Task: estimate the r²SCAN result for delta-WN [P-6m2].
Answer: density 16.13 g/cm³, energy above competing phases 326 meV/atom, cohesive energy 6.53 eV/atom and states at Fermi level 0.49 per eV per atom
In experiments on it, the density is 15940 kg/m³ (hexagonal).

Task: estimate the r²SCAN result for GaSbO4 [I41md].
Answer: density 6.58 g/cm³, energy above competing phases -102 meV/atom and cohesive energy 4.59 eV/atom
In experiments on GaSbO4 (tetragonal, P42/mnm), the density is 6.54 g/cm³ (powder, experimental density).